RPBE predicts that Cu3N (space group Pm-3m) (remark: the highest polar mode's) has a zone-centre transverse optical phonon frequency of 596 cm^-1.
vdW-DF2 gives BN (space group F-43m) a zone-centre transverse optical phonon frequency of 978 cm^-1. Experimentally, it has a zone-centre TO phonon of 130.9 meV, or 1056 cm⁻¹ (zincblende).